crystal & space group & case & functional & remark & result \\
\hline
the reaction Ru(CH2CHCHCH2)(PhEt)* → Ru(PhEt)* + CH2CHCHCH2* on Ru(0001) precovered with 7.5 H per nm² & - & 1.59 nm² cell, PhEt: ethylbenzene & harmonic transition-state theory on optB88-vdW//rev-vdW-DF2 & the same calculation in rev-vdW-DF2 missed its lab check on clean surfaces' barriers; a bond is so stretched that an adsorbate may be little more than its pieces; the barrier may be far too high, as the path may not begin at the reactant's lowest pose; DFT didn't follow the whole path; may be too fast, as any rise to the separated fragments isn't counted & 200 °C forward rate constant, log10(k/s⁻¹) 0.5; 300 °C forward rate constant, log10(k/s⁻¹) 2.5; 400 °C forward rate constant, log10(k/s⁻¹) 3.9 \\
monoclinic ZrO2 & P21/c & C on O's site next to C on O's site, charge +1, spin 1/2, on the O site with 3 Zr at a mean 2.09 Å and the O site with 3 Zr at a mean 2.09 Å, about C1 symmetry & hybrid DFT (HSE06) & - & sum of C atomic spin populations 0.48 electrons; sum of O atomic spin populations 0.17 electrons; sum of Zr atomic spin populations 0.35 electrons \\
reaction 1/2 [Cu(Me-amd)]2(g) + Zn(C2H5)2(g) → Cu(s) + Zn(Me-amd)(C2H5)(g) + 1/2 C2H4(g) + 1/2 C2H6(g) & - & Me-amd: N,N'-dimethylacetamidinate & r²SCAN+rVV10//rev-vdW-DF2 & this method missed its lab check, putting depositions too far uphill & ZPE-uncorrected reaction energy (electronic energies only) -1.02 eV; Gibbs free energy change at 200 °C for gaseous reactants and products each at 1 bar -1.51 eV; Gibbs free energy change at 300 °C for gaseous reactants and products each at 1 bar -1.60 eV; Gibbs free energy change at 400 °C for gaseous reactants and products each at 1 bar -1.70 eV \\
tetragonal P42/nmc HfO$_2$ in which N replaces 1.56% and H replaces 1.56% of the anions & - & stress-free, Hf32O62NH cell & HSE06 on r²SCAN+rVV10 geometries & not checked against measurements & calculated E$_g$ (counting any defect levels) 5.48 eV \\
hydrolysis of the Si-Si bond in SiH$_2$(SiH$_3$)-SiH$_3$ (a cluster model of silicon) in aqueous solution & - & 4 further explicit waters, in pure water, direct path with no adduct & DLPNO-CCSD(T)/CBS//B3LYP-D4 plus ωB97M-V/SMD solvation & this method missed its lab check & activation free energy at 25 °C (largest rise from the reactants or any earlier minimum) 148.8 kJ/mol; decadic logarithm of the Eyring–Polanyi rate per bond in s⁻¹ at 25 °C in neat water -13.3 \\
rutile SnO$_2$ & - & $\mathrm{Tc_{Sn}}$, net spin 2 μB at charge +1 and 3 μB at charge 0 & HSE06 + one-dimensional multiphonon theory & depends on where the coupling is taken; such values missed their lab check badly, and real capture can be far faster & direct nonradiative multiphonon hole capture cross section at T = 300 K, initial charge state 0 8.8e-20 cm²; direct nonradiative multiphonon hole capture cross section at T = 150 K, initial charge state 0 8.3e-20 cm²; direct nonradiative multiphonon hole capture cross section at T = 450 K, initial charge state 0 1.2e-19 cm²; C$_p$ (300 K, direct multiphonon capture, defect charge q = 0 before capture) 8.7e-13 cm³/s; activation energy of the hole capture cross section near 300 K for charge state 0 0.01 eV \\
single In adatom on the Hf(0001) surface & - & - & transition-state theory on RPBE with PBEsol's prefactor & the same calculation in r2SCAN+rVV10 missed its lab check on barriers; the slab's magnetism may be an artefact & adatom hop rate per path along the easy diffusion direction at 25 °C 2.8e+10 s⁻¹; adatom hop rate per path along the easy diffusion direction at 100 °C 6.6e+10 s⁻¹ \\
hexagonal MoP & P-6m2 & vacancy-assisted tungsten migration, on Mo's site, paired with a vacancy of Mo, rich limits set by the pure elements or spontaneous vacancies, ignoring other compounds & RPBE on r²SCAN geometries & the same calculation in r2SCAN missed its lab check; a structure wasn't relaxed in its final electronic state; diffusion in real samples may be far faster & diffusion activation energy at the equilibrium vacancy concentration under Mo-rich conditions 6.17 eV; diffusion activation energy at the equilibrium vacancy concentration under P-rich conditions 4.91 eV \\
C_Si near the SiO$_2$/4H-SiC polar-face interfaces (model 3) & - & 5.8 Å into the 4H-SiC from interface 1, the Si face, (0001), of 4H-SiC against SiO2, at a site bonded to 4 C & hybrid DFT (HSE06) & one site in one model; shallow levels aren't counted & charge state of lowest formation energy for E$_F$ from E$_v$ to E$_c$ of 4H-SiC 0.00 e \\
(CH$_3$)$_3$CNH$_2$ adsorbed on Cl-precovered Mo(110) with 8.0 Cl atoms per nm² & - & 1.12 nm² cell & r²SCAN+rVV10//rev-vdW-DF2 & the same calculation in rev-vdW-DF2 missed its lab check on clean surfaces; the layer rearranges into a higher form than its reference, and a lower one may exist & energy of adsorption (negative = exothermic) -0.38 eV; ΔE$_{ads}$ relative to the clean surface (positive = weaker adsorption) 1.11 eV \\
fifth transition state in the aqueous cleavage of the Si-N bond of SiF3-NHSiF3 (a cluster model of silicon nitride) by water (helped by H3PO4) & - & 3 further explicit waters, etchant at 1 mol/L, associative path; at this point: Si-O breaks and H transfer & B3LYP-D4/C-PCM & - & length of the Si–N bond to the leaving group 1.913 Å; unsigned wavenumber of the imaginary mode 35 cm-1 \\
m-HfO$_2$ & - & $\mathrm{Ca_{Hf}}$-$\mathrm{Va_{O}}$ pair, charge +1, spin 1/2, on the O site with 3 Hf at a mean 2.08 Å, about C1 symmetry, nucleus: Ca with 6 O at 2.20 to 2.32 Å, part of the defect, 2.26 Å from the atom with the most spin & hybrid DFT (HSE06) & this charge is never the stable one; the isotropic part lacks core polarization & Ca-43 hyperfine principal value with the smallest modulus 0.98 MHz; intermediate-magnitude principal value of the ⁴³Ca hyperfine tensor 2.91 MHz; principal ⁴³Ca hyperfine coupling largest in magnitude 3.01 MHz \\
aqueous-phase Si–O bond scission by H$_3$PO$_4$ + H$_3$O⁺ in the SiO$_2$ model cluster Si(OH)$_3$-OSiH$_3$ & - & 3 further explicit waters, etchant at 1 mol/L, its parts already together, associative path & r²SCAN-D4/SMD//B3LYP-D4 & this method missed its lab check; the change with temperature is unreliable; a lower path may exist & log10 of the per-bond transition state theory rate in s⁻¹ at 80 °C with 1 M preformed etchant complex 0.3; log10 of the per-bond transition state theory rate in s⁻¹ at 160 °C with 1 M preformed etchant complex 0.5 \\
protonolysis reaction SiHCl$_3$(g) + CH$_3$CH$_2$OH(g) → SiCl$_3$OCH$_2$CH$_3$(g) + H$_2$(g) & - & - & transition-state theory with Eckart tunneling on CCSD(T)//ωB97X-D3(BJ) & the same calculation in ωB97M-V missed its lab check on rates & log10 rate constant (cm3 molecule-1 s-1, 100 °C, high-P limit) -31.2; log10 rate constant (cm3 molecule-1 s-1, 200 °C, high-P limit) -27.9; log10 rate constant (cm3 molecule-1 s-1, 300 °C, high-P limit) -25.7; log10 rate constant (cm3 molecule-1 s-1, 400 °C, high-P limit) -24.1 \\
amorphous indium gallium oxide with an atomic In:Ga ratio of 3:1 & - & In atom (bonded to 6 O; 2.80 Å from the defect) at interstitial H (charge +1; as a hydroxyl; nearest metals Ga at 2.4 Å, In at 2.6 Å, In at 2.7 Å, In at 2.8 Å and In at 3.1 Å) & LAK on r²SCAN geometries & such values missed their lab check, which had only other elements; a learned potential made the glass & ¹¹⁵In quadrupole coupling C_Q (eQV_zz/h) -239 MHz \\
aqueous-phase scission of the tin–oxygen bond in Sn(OH)-OSnOH (a molecular model for SnO) by the OH⁻ ion & - & 3 further explicit waters, etchant at 1 mol/L, hydrolysis & ωB97M-V/SMD//B3LYP-D4 & this method missed its lab check; no saddle was found, so a constrained structure stands in for it; includes the metal's uptake of water; the metal may hold too few waters; forms with a further bridge, which can be much lower, were left out & ΔE‡ for Sn–O cleavage relative to separated reactants -142.3 kJ/mol \\